Simulation summary

harmonic transition-state theory on optB88-vdW//rev-vdW-DF2 run on reaction RhCp(CO)* → Rh(Cp)* + CO* on Rh(111) (remark: the same calculation in rev-vdW-DF2 missed its lab check on barriers; an adsorbate's ring lies on the surface, and has nearly left its metal) finished: log10 kf(200 °C) in s⁻¹ = 11.4, log10 kf(300 °C) in s⁻¹ = 11.8, log10 kf(400 °C) in s⁻¹ = 12.1
harmonic transition-state theory on r²SCAN+rVV10//rev-vdW-DF2 run on the reaction CH3CH2OH* → CH3CH2O* + H* on Ru(0001) precovered with 11.8 F per nm², 1.02 nm² cell (remark: the same calculation in rev-vdW-DF2 missed its lab check on clean surfaces' barriers) finished: log10 kf(200 °C) in s⁻¹ = -7.8, log10 kf(300 °C) in s⁻¹ = -4.1, log10 kf(400 °C) in s⁻¹ = -1.5, log10 of the reverse reaction rate per site in s⁻¹ at unit coverages and 300 °C = 3.8, log10 γ (reaction probability per gas-phase collision with the surface, no blocking by the layer, 300 °C) = -7.6
harmonic transition-state theory on RPBE//rev-vdW-DF2 run on CH2C(C)OH(ads) → CHC(C)OH(ads) + H(ads) on the Ir(100) surface finished: log10 kf(200 °C) in s⁻¹ = 7.2, log10 kf(300 °C) in s⁻¹ = 8.1, log10 kf(400 °C) in s⁻¹ = 8.8, log10 of the reverse reaction rate per site in s⁻¹ at unit coverages and 300 °C = 5.7
harmonic transition-state theory on optB88-vdW//rev-vdW-DF2 run on reaction Mo(CH2CHCH2)Cp(CO)2* → MoCp(CO)2* + CH2CHCH2* on Mo(321) precovered with 10.8 H per nm², slab cell with a surface area of 1.67 nm² (remark: the same calculation in rev-vdW-DF2 missed its lab check on clean surfaces' barriers; an adsorbate's ring lies on the surface, and has nearly left its metal; may be too fast, as any rise to the separated fragments isn't counted) finished: log10 kf(200 °C) in s⁻¹ = 8.6, log10 kf(300 °C) in s⁻¹ = 9.6, log10 kf(400 °C) in s⁻¹ = 10.3
harmonic transition-state theory on r²SCAN+rVV10//rev-vdW-DF2 run on *CH2N(CH2)CH2CH2N → *CH2N(CH)CH2CH2N + *H on the Co/Si-terminated CoSi2(110) facet (remark: the same calculation in rev-vdW-DF2 missed its lab check on barriers) finished: log10 kf(200 °C) in s⁻¹ = 8.9, log10 kf(300 °C) in s⁻¹ = 9.7, log10 kf(400 °C) in s⁻¹ = 10.3, log10 of the reverse reaction rate per site in s⁻¹ at unit coverages and 300 °C = 8.8